DFT results

* amorphous Ga-Zn oxide (Ga:Zn = 5:1), Ga atom (bonded to 5 O and 1 H; to 5 O without the defect; 1.73 Å from the defect) at interstitial H (charge -1; as H on metal; nearest metals Zn at 1.7 Å, Ga at 1.7 Å, Zn at 2.8 Å, Ga at 3.1 Å and Ga at 3.1 Å): LAK on r²SCAN geometries (remark: such values missed their lab check; a learned potential made the glass; usually not the lowest form at this charge) quadrupole interaction constant C_Q of the ⁷¹Ga nucleus -5.7 MHz
* amorphous indium-gallium oxide (1:5 In:Ga), Ga atom (neighbours O at 1.90, 1.93, 1.94 and 1.99 Å; H at 1.67 Å; nearest metal Ga at 2.94 Å; 1.67 Å from the defect) at an O vacancy holding two H (charge 0; as two H on metals; the missing O was bonded to 3 Ga; nearest metals Ga at 2.0 Å, Ga at 2.1 Å, Ga at 2.5 Å, Ga at 3.4 Å and In at 3.5 Å): r2SCAN (remark: such values missed their lab check; a learned potential made the glass) quadrupole interaction constant C_Q of the ⁷¹Ga nucleus 15.2 MHz, quadrupolar asymmetry parameter ηQ 0.29
* amorphous gallium-zinc oxide (2:1 Ga:Zn), Ga atom (bonded to 4 O at 1.82 to 1.92 Å), defect-free, quenched sample 5: HSE06 on r²SCAN geometries (remark: such values missed their lab check; a learned potential made the glass; the sign means little, as η is near 1) quadrupole interaction constant C_Q of the ⁷¹Ga nucleus -21.6 MHz
* Ga₂O₃ in the amorphous phase, Ga atom (bonded to 4 O; to 5 O without the defect; 2.19 Å from the defect) at an O vacancy holding two H (charge 0; as two H on metals; the missing O was bonded to 3 Ga; nearest metals Ga at 1.9 Å, Ga at 2.2 Å, Ga at 2.6 Å, Ga at 2.7 Å and Ga at 2.9 Å): HSE06 on r²SCAN geometries (remark: such values missed their lab check; a learned potential made the glass) quadrupole interaction constant C_Q of the ⁷¹Ga nucleus 29.1 MHz